## Ga2 S5 Si1 (C2/m, #12)
r²SCAN+rVV10 results
E_form: -0.75 eV per atom

## Ag2SeO3 (silver selenite) (P21/c, #14)
r²SCAN+rVV10 results
mass per unit volume: 6.75 g/cm3
signed distance to the hull of all other phases (positive above): -76 meV per atom
cohesive energy (E_coh): 3.52 eV per atom
measured: density = 5.93 g/cm³ (298 K)

## Ge6Sb (R-3m), start: HSE06
G0W0@HSE06 with spin-orbit coupling results
energy margin of the class assignment at the G0W0 level: 0.53 eV
signed inversion gap at the G0W0 level (negative when bands are inverted): 0.53 eV

## F7 Sc1 Sn1 (Imma, #74)
r2SCAN meta-GGA results
E_form: -3.34 eV per atom

## PtSnO4(CO2) (Pmn21), no spin
r²SCAN+rVV10 results
mass per unit volume: 6.50 g/cm3

## Ni1 Pd2 Se1 (Cmcm, #63), (010) surface plane, spin-restricted
r2SCAN meta-GGA results
work function Φ: 5.02 eV

## HgAs2S4 (P1)
r2SCAN meta-GGA results
E_form: -0.14 eV per atom

## Ag1 Hg2 In1 Te4 (I-42m, #121), (110) surface plane
r²SCAN+rVV10 results
E_surf: 0.33 J/m^2

## Cu3Si2Bi3 (Pm)
r²SCAN+rVV10 results
net magnetic moment μ: 0.00 μB/atom

## Pt4 Sb4 Zr3 (Cm, #8)
HSE06 with spin-orbit coupling results
Eg,dir − Eg (HSE06+SOC): 0.19 eV
HSE06 energy gap without minus with spin-orbit interaction: 0.07 eV

## As3 Cr3 La1 (P21/m, #11)
HSE06+D3 results
mass per unit volume: 6.65 g/cm3

## YCo2NiZn2 (Cmmm)
r2SCAN meta-GGA results
highest magnetic moment on any atom: 1.65 μB
saturation magnetic polarisation Js: 0.00 T
absolute spin polarisation at the Fermi level: 0.00 %
energy of the lowest non-ferromagnetic order relative to the ferromagnetic state: -13 meV per magnetic atom

## Co1 N8 Ti7 (Fm-3m, #225)
r2SCAN meta-GGA results
volume per atom: 9.4 Å3/atom

## Fe3 P2 W1 (Pmn21, #31)
r²SCAN with spin-orbit coupling in second variation results
orbital contribution μL to the moment of the most magnetic atom in r²SCAN: 0.077 μB

## O3 Ti1 Zn2 (P-6m2, #187)
r²SCAN+U results
volume per atom: 12.6 Å3/atom

## Mg6 N7 Ti8 (P-3m1, #164)
DFT (PBEsol) results
E_form: -1.29 eV per atom

## Al2 Li3 Mn1 Nb1 O7 (Pca21, #29)
r²SCAN+U results
highest magnetic moment on any atom: 3.73 μB
saturation magnetic polarisation Js: 0.00 T
energy of the lowest non-ferromagnetic order relative to the ferromagnetic state: -388 meV per magnetic atom

## Ba1 Na1 O6 Ta1 Tc1 (F-43m, #216), (110) surface plane
r2SCAN meta-GGA results
IP: 4.91 eV

## Cs2 O4 Pb1 Zn1 (I-4, #82)
HSE06 hybrid DFT results
theoretical minimum direct energy gap: 2.39 eV
theoretical band gap including spin-orbit coupling: 2.41 eV

## SrNi6PtAl6O18 (R-3)
HSE06 hybrid DFT results
theoretical electronic band gap: 3.56 eV

## O5 Sn1 Zn3 (Pmc21, #26)
r²SCAN+rVV10 results
E_form: -1.70 eV per atom

## W3Ge2 (P21/m)
r2SCAN meta-GGA results
mass per unit volume: 12.31 g/cm3
signed distance to the hull of all other phases (positive above): 98 meV per atom
cohesive energy (E_coh): 6.23 eV per atom
Fermi-level density of states: 0.29 per eV per atom

## MnSc2Se4 (Fd-3m)
r²SCAN+rVV10 results
volume per atom: 24.2 Å3/atom

## Ag6 Co1 Sn1 (R-3m, #166)
r2SCAN meta-GGA results
volume per atom: 17.4 Å3/atom

## Al1 O5 Sc1 Ti1 (Cc, #9)
r2SCAN meta-GGA results
net magnetic moment μ: 0.00 μB/atom

## C2 La1 Sc1 (P1, #1), spin-restricted
r²SCAN+rVV10 results
theoretical electronic band gap: 0.00 eV

## KSbO3-type Bi3Mn3O11
r²SCAN+U results
mass per unit volume: 8.50 g/cm3
signed distance to the hull of all other phases (positive above): -24 meV per atom

## C3 Nb1 Ta2 (Immm, #71)
the RPA on the volume (on r²SCAN's orbitals) results
RPA equilibrium volume: 11.05 Å3/atom

## Cr2 Mn2 Mo1 (I4/mmm, #139), (103) surface plane
r²SCAN+rVV10 results
E_surf: 2.58 J/m^2

## B1 Cs1 Pb1 Se3 (P213, #198)
an optimally tuned hybrid (PBE-based) results
optimally tuned αSR: 30.0 %
⟨r²⟩ − ⟨r⟩² of the Wannier function used for tuning: 2.78 Å²

## Be3Al2C3 (P3m1)
r2SCAN meta-GGA results
net magnetic moment μ: 0.00 μB/atom

## AgBSe2 (I-42d)
r²SCAN+rVV10 results
volume per atom: 18.8 Å3/atom